Calculated properties

ordered CdBr0.5Cl2.5 [C2] by HSE06 (remark: doubtful: it includes the strain energy of another functional's geometry) => formation energy referenced to the C2 phases of CdBr3 and CdCl3 -52.17 meV atom⁻¹